DFT results

At the HSE06 on r2SCAN geometries level, a Zn atom (bonded to 4 O; 2.46 Å from the defect) at interstitial H (charge +1; as a hydroxyl; nearest metals Ga at 2.4 Å, Zn at 2.5 Å, Ga at 2.5 Å, Ga at 2.6 Å and Zn at 3.3 Å) in amorphous Ga-Zn-O with Ga:Zn = 2:1 (remark: such values missed their lab check; a learned potential made the glass) shows a C_Q (e²qQ/h) of ⁶⁷Zn of 8.7 MHz. At the LAK on r2SCAN geometries level, a Zn atom (bonded to 4 O and 1 H; to 4 O without the defect; 1.92 Å from the defect) at an O vacancy holding one H (charge +1; as H on metal; the missing O was bonded to 1 In, 1 Ga and 1 Zn; nearest metals In at 1.7 Å, Zn at 2.1 Å, Ga at 2.4 Å, In at 3.2 Å and In at 3.4 Å) in amorphous In-Ga-Zn oxide (In:Ga:Zn = 2:3:1) (remark: such values missed their lab check; a learned potential made the glass; includes a lasting rearrangement of the glass) shows a C_Q (e²qQ/h) of ⁶⁷Zn of 13.6 MHz.